DFT results

Formula  Space group  Theory  Result
InLi<sub>2</sub>  Cmcm, orthorhombic  HSE06  V/N 18.5 Å³ per atom
AgGaSeTe  Cc, monoclinic  HSEsol  calculated minimum direct band gap 1.133 eV